First-principles data

When Cl2 + GeH2(SiH3)2 → SiH3Cl + GeH2Cl(SiH3) (in water) (undissociated molecules at 1 mol/L in pure water, no explicit solvent) is calculated with r2SCAN-D4/SMD//B3LYP-D4 (remark: checked against only a few measurements), the Gibbs energy of reaction at 25 °C is -323.8 kJ/mol.

We ran DLPNO-CCSD(T)/CBS//B3LYP-D4 plus ωB97M-V/SMD solvation on the reaction H2O + Si(OH)3(N(SiH3)2) → Si(OH)4 + SiH3(NHSiH3) in aqueous solution (undissociated molecules at 1 mol/L in pure water, no explicit solvent) (remark: checked against only a few measurements) and found that its Gibbs energy of reaction at 25 °C is -39.4 kJ/mol.

When the aqueous reaction H2O + H8Si4 (SMILES [SiH2]1[SiH2][SiH2][SiH2]1) → SiH2(OH)(SiH2SiH2SiH3) (undissociated molecules at 1 mol/L in pure water, no explicit solvent) is calculated with ωB97M-V/C-PCM//B3LYP-D4 (remark: checked against only a few measurements), the Gibbs energy of reaction at 25 °C is -96.9 kJ/mol.

When H2O2 + SiH(OSiH3)3 → Si(OOH)(OSiH3)3 + H2 (in water) (undissociated molecules at 1 mol/L in pure water, no explicit solvent) is calculated with PBE0-D3(BJ)/SMD//B3LYP-D4 (remark: checked against only a few measurements), the Gibbs energy of reaction at 25 °C is -51.0 kJ/mol.

We ran DLPNO-CCSD(T)/CBS//B3LYP-D4 plus ωB97M-V/SMD solvation on H2O + GeH2(OH)(GeH3) → GeH4 + GeH2(OH)2 (in water) (undissociated molecules at 1 mol/L in pure water, no explicit solvent) (remark: checked against only a few measurements) and found that its Gibbs energy of reaction at 25 °C is -14.8 kJ/mol.

When SiH2F(SiH3) + H2O2 → SiH2F(OSiH3) + H2O (in water) (undissociated molecules at 1 mol/L in pure water, no explicit solvent) is calculated with r2SCAN-D4/SMD//B3LYP-D4 (remark: checked against only a few measurements), the Gibbs energy of reaction at 25 °C is -524.1 kJ/mol.

We ran ωB97M-V/C-PCM//B3LYP-D4 on the transformation of Si(CH3)(OSiH3)3 + H3PO4 into Si(CH3)(OSiH3)2(OP(O)(OH)2) + SiH3(OH) with H2O as the solvent (undissociated molecules at 1 mol/L in pure water, no explicit solvent) (remark: checked against only a few measurements) and found that its Gibbs energy of reaction at 25 °C is 10.6 kJ/mol.

When Si(OH)(CH3)(OSiH3)2 + HF → CH4 + SiF(OH)(OSiH3)2 (in water) (undissociated molecules at 1 mol/L in pure water, no explicit solvent) is calculated with DLPNO-CCSD(T)/CBS//B3LYP-D4 plus ωB97M-V/SMD solvation (remark: checked against only a few measurements; the continuum hydrates HF too weakly), the Gibbs energy of reaction at 25 °C is -130.2 kJ/mol.

We ran DLPNO-CCSD(T)/CBS//B3LYP-D4 plus ωB97M-V/SMD solvation on H2O + GeCl(OH)3 → HCl + Ge(OH)4 (in water) (undissociated molecules at 1 mol/L in pure water, no explicit solvent) (remark: checked against only a few measurements) and found that its Gibbs energy of reaction at 25 °C is 25.0 kJ/mol.

We ran ωB97M-V/C-PCM//B3LYP-D4 on CH3C(O)OOH + Si(SiH3)3(SiH2OH) → CH3COOH + Si(SiH3)3(OSiH2OH) (in water) (undissociated molecules at 1 mol/L in pure water, no explicit solvent) (remark: checked against only a few measurements) and found that its Gibbs energy of reaction at 25 °C is -501.6 kJ/mol.

When CH3C(O)OOH + GeH2F(SiH3) → CH3COOH + GeHF(OH)(SiH3) (in water) (undissociated molecules at 1 mol/L in pure water, no explicit solvent) is calculated with LC-ωPBE-D3(BJ)/SMD//B3LYP-D4 (remark: checked against only a few measurements), the Gibbs energy of reaction at 25 °C is -382.5 kJ/mol.

When SiF(OH)2(CH3) + HF → CH4 + SiF2(OH)2 (in water) (undissociated molecules at 1 mol/L in pure water, no explicit solvent) is calculated with DLPNO-CCSD(T)/CBS//B3LYP-D4 plus ωB97M-V/SMD solvation (remark: checked against only a few measurements; the continuum hydrates HF too weakly), the Gibbs energy of reaction at 25 °C is -126.2 kJ/mol.

When CH3C(O)OOH + SiF3(CH3) → CH3COOH + SiF3(OCH3) (in water) (undissociated molecules at 1 mol/L in pure water, no explicit solvent) is calculated with LC-ωPBE-D3(BJ)/SMD//B3LYP-D4 (remark: checked against only a few measurements), the Gibbs energy of reaction at 25 °C is -309.5 kJ/mol.

We ran ωB97M-V/SMD//B3LYP-D4 on HF + SiH(OH)(GeH3)2 → SiF(OH)(GeH3)2 + H2 (in water) (undissociated molecules at 1 mol/L in pure water, no explicit solvent) (remark: checked against only a few measurements; the continuum hydrates HF too weakly) and found that its Gibbs energy of reaction at 25 °C is -109.9 kJ/mol and its electronic energy of reaction is -106.1 kJ/mol.

We ran r2SCAN-D4/SMD//B3LYP-D4 on HF + Ga(OH)2(AsH2)(H2O) → AsH3 + GaF(OH)2(H2O) (in water) (undissociated molecules at 1 mol/L in pure water, no explicit solvent) (remark: checked against only a few measurements; the continuum hydrates HF too weakly) and found that its Gibbs energy of reaction at 25 °C is -46.0 kJ/mol.

We ran r2SCAN-D4/SMD//B3LYP-D4 on the transformation of H3PO4 + Ga(OH)2(PH2)(H2O) into P(O)(OH)2(OGa(OH)2(H2O)) + PH3 with H2O as the solvent (undissociated molecules at 1 mol/L in pure water, no explicit solvent) (remark: checked against only a few measurements) and found that its Gibbs energy of reaction at 25 °C is -54.7 kJ/mol.

We ran LC-ωPBE-D3(BJ)/SMD//B3LYP-D4 on H2O2 + GeH2(OH)(SiH3) → H2O + GeH2(OH)(OSiH3) (in water) (undissociated molecules at 1 mol/L in pure water, no explicit solvent) (remark: checked against only a few measurements) and found that its Gibbs energy of reaction at 25 °C is -444.5 kJ/mol.

We ran r2SCAN-D4/SMD//B3LYP-D4 on the aqueous reaction H2SO4 + SiF2(OH)(OSiH3) → SiF2(OH)(OS(O)2(OH)) + SiH3(OH) (undissociated molecules at 1 mol/L in pure water, no explicit solvent) (remark: checked against only a few measurements) and found that its Gibbs energy of reaction at 25 °C is 38.1 kJ/mol.

We ran r2SCAN-D4/SMD//B3LYP-D4 on the aqueous reaction H2O + Si(SiH3)2(OSiH3)2 → Si(OH)(SiH3)(OSiH3)2 + SiH4 (undissociated molecules at 1 mol/L in pure water, no explicit solvent) (remark: checked against only a few measurements) and found that its Gibbs energy of reaction at 25 °C is -123.3 kJ/mol.

When the aqueous reaction HF + H16GeSi9 (SMILES [SiH2]1[SiH]2[SiH2][SiH]3[SiH2][SiH]1[SiH2][SiH]([SiH2]2)[GeH2]3) → H17FGeSi9 (SMILES [F][GeH2][SiH]1[SiH2][SiH]2[SiH2][SiH2][SiH2][SiH]([SiH2]2)[SiH2]1) (undissociated molecules at 1 mol/L in pure water, no explicit solvent) is calculated with ωB97M-V/C-PCM//B3LYP-D4 (remark: checked against only a few measurements), the Gibbs energy of reaction at 25 °C is 18.0 kJ/mol.

We ran ωB97M-V/SMD//B3LYP-D4 on HF + GaCl2(PH2)(H2O) → PH3 + GaFCl2(H2O) (in water) (undissociated molecules at 1 mol/L in pure water, no explicit solvent) (remark: checked against only a few measurements; the continuum hydrates HF too weakly) and found that its Gibbs energy of reaction at 25 °C is -45.7 kJ/mol and its electronic energy of reaction is -37.6 kJ/mol.

When H2O + SiF(OH)(OSiH3)2 → HF + Si(OH)2(OSiH3)2 (in water) (undissociated molecules at 1 mol/L in pure water, no explicit solvent) is calculated with LC-ωPBE-D3(BJ)/SMD//B3LYP-D4 (remark: checked against only a few measurements; the continuum hydrates HF too weakly), the Gibbs energy of reaction at 25 °C is 29.9 kJ/mol.

We ran PBE0-D3(BJ)/SMD//B3LYP-D4 on the aqueous reaction H2SO4 + Si(OH)3(OB(OH)2) → S(O)2(OH)(OB(OH)2) + Si(OH)4 (undissociated molecules at 1 mol/L in pure water, no explicit solvent) (remark: checked against only a few measurements) and found that its Gibbs energy of reaction at 25 °C is 14.0 kJ/mol.

When HF + Si(OH)(NH2)3 → NH3 + SiF(OH)(NH2)2 (in water) (undissociated molecules at 1 mol/L in pure water, no explicit solvent) is calculated with ωB97M-V/C-PCM//B3LYP-D4 (remark: checked against only a few measurements), the Gibbs energy of reaction at 25 °C is -95.4 kJ/mol.